Computed values

formula  space group  case  functional  remark  result  observed
Mg$_6$LaCu$_2$  No. 123  Cd replacing Mg ($\mathrm{Cd_{Mg}}$) (site 2 of 3), substitution level 1/24  GGA-PBEsol  -  DOS within ~0.4 eV of E$_F$ 0.541 states/eV per atom  -
Zr$_2$Al$_2$Si$_2$C$_5$  No. 166  -  r²SCAN  -  DOS within ~0.4 eV of E$_F$ 0.127 states/eV per atom  -
Hf$_2$ZrNbN$_4$  No. 123  neutral N vacancy ($\mathrm{V_{N}}$) (next to 4 Hf and 2 Zr), 32-site supercell, all Δμ = 0 relative to the elemental phases  GGA-PBEsol  doubtful  E$_{form}$ 3.5 eV  -
HfTa$_2$Cr$_8$Al  No. 156  neutral Cr vacancy ($\mathrm{V_{Cr}}$) (site 1 of 4), 36-site supercell, all Δμ = 0 relative to the elemental phases  HSE  doubtful: it includes the strain energy of another functional's geometry  E$_{form}$ 2.4 eV  -
MoRuCoAl$_9$  No. 146  Fe replacing Co ($\mathrm{Fe_{Co}}$), substitution level 1/4  HSE  doubtful: the cells may be in different spin or electronic states, so their differences needn't come from the stated change  energy of substitution -0.3 eV  -
LaZrTaN$_3$  No. 11  P replacing N ($\mathrm{P_{N}}$) (4-fold site), substitution level 1/12  r²SCAN  -  energy of substitution 2.4 eV  -
Ca2Pd3Sb4  I4/mmm  neutral Sb vacancy (next to 2 Pd), 36-atom cell, from the pure elements  GGA-PBEsol  -  E$_{form}$ 1.2 eV  -
CdZn3S4  P-4m2  In substituting for Zn (site 1 of 2), 1 in 12  HSE  doubtful: it includes the strain energy of another functional's geometry  energy of substitution 2.0 eV  -
Nb$_2$MoCo  No. 225  Ti replacing Nb ($\mathrm{Ti_{Nb}}$), substitution level 1/16  GGA-PBEsol  -  DOS within ~0.4 eV of E$_F$ 0.821 states/eV per atom; spin polarization near E$_F$ 19.32 %; total magnetization of the cell 7.336 Bohr magnetons; maximum local spin moment 0.973 Bohr magnetons  -
CaPb$_2$Br$_6$  -  Se replacing Br ($\mathrm{Se_{Br}}$) (next to 3 Pb) in a sheet, substitution level 1/18  LDA  -  electron affinity χ 6.5 eV  -
Ruddlesden-Popper Sr2TiO4  I4/mmm  Co substituting for Ti, 1 in 5  HSE  -  calculated E$_{LUMO}$ − E$_{HOMO}$ 2.317 eV; total magnetization of the cell 1 Bohr magnetons; maximum local spin moment 1.017 Bohr magnetons  -
CrFeCo2  I-4m2  (100) surface, 3.5 Å film  r²SCAN  -  calculated E$_g$ 0.0 eV  -
CrB$_4$ (chromium tetraboride)  No. 58  (001) facet, d$_{slab}$ = 8.5 Å  LDA  doubtful: it includes the strain energy of another functional's geometry  surface energy 3.6 J m-2  -
SrAuAs  No. 194  (11-20) facet, d$_{slab}$ = 8.9 Å  TM  -  electron affinity χ 3.2 eV  -
AlSb  P42/mnm  (100) surface, 11.2 Å film  HISS+SOC  -  calculated E$_g$ 0.8 eV  bulk AlSb (sphalerite, F-43m): band gap 1.6 eV (298 K)
In$_4$Ga$_3$AlSe$_8$  No. 111  Cd replacing In ($\mathrm{Cd_{In}}$), substitution level 1/8  r²SCAN  -  DOS within ~0.4 eV of E$_F$ 0.099 states/eV per atom  -